First-principles data

Compound & Case & Method & Remark & F 1s BE shift (reference: F attached to Xe in XeF2 vapor) [eV] \\
\hline
amorphous SiO2 with 4.1 OH groups/nm² & F atom (in FXe; bonded to Xe) of reacted XeF2 (split into FXe (on O) and F (on Si)), surface coverage 0.69 nm⁻² & PBEsol ΔSCF on r²SCAN+rVV10 geometries & not checked against measurements; one small patch, and a learned potential made the glass; the surface is metastable, as it has a lower form; other products may be lower; less sure, as electrons probably drifted into a level that the hole pulls down & -1.37 \\